a photovoltaic cell's simulation (drift-diffusion, with HSE06's gap and AMSET on r2SCAN's bands) predicts that AgCd2AlS4 in #121 has a monochromatic cell efficiency η at 638 nm of 0.00 %.